{"formula": "orthorhombic Ba2SiO4", "sg": "Pnma", "xc": "r2SCAN", "formation energy [eV/atom]": -3.26, "experimental value": "formation enthalpy -3.375 eV/atom"}
{"formula": "Al₄Ge₂La₂Rh", "sg": "I4/mmm, #139", "xc": "r2SCAN", "formation energy [eV/atom]": -0.82}
{"formula": "AuCd₂GaSe₄", "sg": "I-42m, #121", "xc": "r2SCAN+rVV10", "formation energy [eV/atom]": -0.53}
{"formula": "Hg15Cd16NiO16Se16", "sg": "P1", "xc": "r2SCAN", "formation energy [eV/atom]": -0.64}
{"formula": "As₁₆Be₈Ge₇Pt", "sg": "I-4, #82", "xc": "r2SCAN", "formation energy [eV/atom]": -0.21}
{"formula": "Mn₂O₁₆Ta₄Zn₃", "sg": "P1, #1", "xc": "r2SCAN", "formation energy [eV/atom]": -2.51}
{"formula": "SeTi₇", "sg": "Fm-3m, #225", "xc": "r2SCAN", "formation energy [eV/atom]": -0.14}
{"formula": "GeTe₄Zn₂", "sg": "I-42m, #121", "xc": "r2SCAN+rVV10", "formation energy [eV/atom]": -0.31}
{"formula": "InW₃₁", "sg": "Fm-3m, #225", "xc": "r2SCAN", "formation energy [eV/atom]": 0.06}
{"formula": "Fe₂GeO₄ (iron(II) orthogermanate)", "sg": "Pnma, #62", "xc": "r2SCAN+U", "formation energy [eV/atom]": -1.68}
{"formula": "BiMg2N3", "sg": "C2/m", "case": "no spin", "xc": "r2SCAN", "formation energy [eV/atom]": -0.16}
{"formula": "Ag16Sn7MoTe16Se8", "sg": "Pm", "xc": "r2SCAN+rVV10", "formation energy [eV/atom]": -0.13}
{"formula": "CuSrTe₂", "sg": "P2₁/c, #14", "xc": "r2SCAN", "formation energy [eV/atom]": -0.93}
{"formula": "GdCo2", "sg": "Fd-3m", "xc": "r2SCAN", "formation energy [eV/atom]": -0.08}
{"formula": "GaLa₃Te₂", "sg": "Fddd, #70", "xc": "r2SCAN+rVV10", "formation energy [eV/atom]": -1.45}
{"formula": "Ga2AlN3", "sg": "Cmc21", "xc": "r2SCAN+rVV10", "formation energy [eV/atom]": -1.03}